DFT results

crystal & case & functional & remark & effective correlation energy U_eff at charge state 0 [eV] & effective correlation energy U_eff at charge state -1 [eV] \\
\hline
near-interface Mo vacancy in the amorphous SiO$_{2}$/monolayer MoS$_{2}$ stack & depth 3.1 Å in the MoS$_{2}$ monolayer from interface 1, 6 S neighbours & HISS & one site in one model; includes a wider rearrangement of the stack; the carrier is trapped on other atoms nearby; a broken-symmetry spin state; the same calculation in HSE06 missed its lab check & 0.95 & 0.47 \\